| Compound | Symmetry | Functional | Remark | E − E(P63/mmc) [meV atom⁻¹] |
|---|---|---|---|---|
| δ-niobium mononitride | - | revTPSS | doubtful: it includes the strain energy of another functional's geometry | 157.8 |
| C (carbon) | R-3m | rev-vdW-DF2 | - | 4.74 |